DFT results

Compound & Functional & d(C_ads–Pt_surf), shortest [Å] & Longest C-C bond length in the adsorbate [Å] & Internal C-O bond length of the adsorbate [Å] \\
\hline
CH$_{3}$C(CH$_{3}$)OH* on Pt(111) & rev-vdW-DF2 & 2.15 & 1.52 & 1.40 \\